Simulation summary

rev-vdW-DF2//r²SCAN+rVV10 run on amorphous SiO₂ with 1.4 × 10¹⁴ free OH groups/cm², etch step (*O)3Si(OH) + HF(g) + HF(g) → (*O)2SiF(OH) + *OH + HF(g) (HF breaking the Si-O back bond, with a second HF as the proton's relay), initial d(Si-O) = 1.62, 1.64, 1.64, 1.66 Å at the reacting Si, 1.66 Å bond broken, cell area 1.45 nm² (remark: r2SCAN+rVV10 missed its lab check on barriers; a higher saddle may lie on the way; one patch of a glass that a learned potential made; one site of one small amorphous model; other bonds change too; the surface is metastable, as it has a lower form) finished: forward barrier from the adsorbed state = 1.36 eV, transition-state energy minus the sum of the isolated reactant energies = 0.11 eV, Ea,rev (from adsorbed products) = 2.58 eV
HSE06-D3(BJ)//r²SCAN+rVV10 with a ωB97M-V cluster correction run on Cl-covered Si(111), reaction GeCl2(g) + Cl* → GeCl3* (insertion in a surface bond) at a surface Si atom, 1.15 nm² cell (remark: not checked against measurements) finished: forward barrier from the adsorbed state = 1.71 eV, energy of the activated complex with the isolated reactants taken as zero = 1.34 eV, activation energy of the backward reaction = 0.76 eV, overall barrier Eb (biggest climb from any state to a downstream state in the energy diagram) = 1.71 eV